{"formula": "initially unpassivated copper (110) surface with sulfur adsorbed to an areal density of 8.4 atoms/nm²", "case": "A = 0.72 nm² per surface cell", "xc": "r2SCAN+rVV10", "remark": "a rebuilt layer, which a real surface needn't reach; from a provisional projection", "mean ICOHP per S–Cu bond, added S with 4 Cu neighbours [eV]": -2.03, "ICOBI_avg (S–Cu) for added S with 4 S–Cu bonds": 0.29}